DFT results

Task: estimate the r2SCAN on a learned potential's paths result for Cu interstitial migration in MgCu2GeSe4 in #121 (ion charge: 1, path: the easiest that leads in all three directions).
Answer: activation energy for migration in all three dimensions 0.39 eV

Q: What does r2SCAN+U on a learned potential's paths give for V_Co migration in alpha-cobalt(II) orthosilicate (ion charge: 2, path: the easiest that leads in all three directions)?
A: The activation energy for migration in all three dimensions is 1.27 eV.